{"formula": "glassy TiO2", "case": "one Ne atom", "xc": "transition-state theory on r2SCAN on r2SCAN+rVV10 geometries", "remark": "not checked against measurements; a learned potential made the glass; uncertain by an order of magnitude or more; a real film may be far more permeable; in some cells the barrier is only a lower bound for its path, or the top is approximate, as no saddle converged", "log10 P (P in mol m⁻¹ s⁻¹ Pa⁻¹, dilute gas, 25 °C, median of 5 cells)": -49.7, "log10 P (P in mol m⁻¹ s⁻¹ Pa⁻¹, dilute gas, 200 °C, median of 5 cells)": -36.5, "log10 P (P in mol m⁻¹ s⁻¹ Pa⁻¹, dilute gas, 400 °C, median of 5 cells)": -29.9}